Simulation summary

Compound, System, Method, Remark, Result
Mg atom inserted into amorphous W2C, "initially placed in the largest voids and relaxed, averaged over sites", RPBE on r2SCAN geometries, "the same calculation in r2SCAN missed its lab check; a learned potential made the glass; an estimate, as the glass settled further at some sites; single hops understate the barrier to diffusion", solution energy at the easiest hop's saddle against bulk Mg 3.81 eV
Au atom inserted into amorphous Ta50C25N25, "initially placed in the largest voids and relaxed, averaged over sites", PBEsol on r2SCAN geometries, "the same calculation in r2SCAN missed its lab check; a learned potential made the glass; other atoms move most in some hops; an estimate, as the glass settled further at some sites; single hops understate the barrier to diffusion", solution energy at the easiest hop's saddle against bulk Au 3.29 eV
Sn atom inserted into amorphous WN, "initially placed in the largest voids and relaxed, averaged over sites", r2SCAN, "this method missed its lab check; a learned potential made the glass; other atoms move most in some hops; an estimate, as the glass settled further at some sites; the glass settled further at some sites; single hops understate the barrier to diffusion", solution energy at the easiest hop's saddle against bulk Sn 3.74 eV
an extra Re atom in amorphous Ti37Al27C36, "relaxed from the largest voids, mean over sites", PBEsol on r2SCAN geometries, "the same calculation in r2SCAN missed its lab check; a learned potential made the glass; an estimate, as the glass settled further at some sites; single hops understate the barrier to diffusion", solution energy at the easiest hop's saddle against bulk Re 1.41 eV